DFT results

The (111) face of PbF2 (lead fluoride) (Fm-3m, cubic) (13.8 Å thick film) was studied in PET-MAD-S 1.6 (machine-learned potential), where its specific surface energy equals 0.28 J m⁻². Within revPBE, the (0001) surface of Li3Ga2 (R-3m) (18.4 Å film) is found to have a specific surface energy of 1.58 J m⁻². The (001) face of FeB-type manganese monoboride (6.1 Å thick film) was studied in r2SCAN (remark: doubtful: it includes the strain energy of another functional's geometry), where its specific surface energy equals 3.44 J m⁻². The (110) face of YPdGe (F-43m, cubic) (4.5 Å thick film) was studied in PBEsol (remark: doubtful: it includes the strain energy of another functional's geometry), where its specific surface energy equals 1.19 J m⁻². Within r2SCAN, the (11-20) face of TiAl (titanium aluminide) (P-6m2, hexagonal) (7.2 Å thick film) (remark: doubtful: it includes the strain energy of another functional's geometry) is found to have a specific surface energy of 1.61 J m⁻². The (100) face of alpha-PbO2-type germanium dioxide (8.6 Å thick film) was studied in r2SCAN, where its specific surface energy equals 1.84 J m⁻². Within r2SCAN+rVV10, the (100) face of NbWGe2Si2 (C2/m, monoclinic) (16.3 Å thick film) (remark: doubtful: it includes the strain energy of another functional's geometry) is found to have a specific surface energy of 1.99 J m⁻². The (0001) face of η-TiNi3 (P63/mmc, hexagonal) (18.7 Å thick film) was studied in r2SCAN+rVV10 (remark: doubtful: it includes the strain energy of another functional's geometry), where its specific surface energy equals 2.63 J m⁻². The (100) face of TaMoN (P4/nmm, tetragonal) (6.2 Å thick film) was studied in PBEsol (remark: doubtful: it includes the strain energy of another functional's geometry), where its specific surface energy equals 3.45 J m⁻². The (11-20) face of wurtzite aluminum arsenide (8.0 Å thick film) was studied in PBE+D3(BJ)-ATM, where its specific surface energy equals 0.85 J m⁻². Within EAM (force field), the (010) surface of CuAl3 (C2/m) (5.6 Å film) is found to have a specific surface energy of 1.26 J m⁻². The (010) face of TaMo (Cmmm, orthorhombic) (9.3 Å thick film) was studied in EAM (force field), where its specific surface energy equals 2.15 J m⁻². The (110) face of Mg2AuCd (Fm-3m, cubic) (7.1 Å thick film) was studied in WC (remark: doubtful: it includes the strain energy of another functional's geometry), where its specific surface energy equals 0.77 J m⁻². The (110) face of B2 NiMn (Pm-3m, cubic) (4.1 Å thick film) was studied in revPBE (remark: doubtful: it includes the strain energy of another functional's geometry), where its specific surface energy equals 1.83 J m⁻². The (010) surface of HfSiO4 (Cmmm) (16.3 Å film) was studied in MS2 (remark: doubtful: it includes the strain energy of another functional's geometry), where its specific surface energy equals 1.44 J m⁻². The (110) face of beta-gallium nitride (15.9 Å thick film) was studied in PET-OMat-S (machine-learned potential), where its specific surface energy equals 1.75 J m⁻².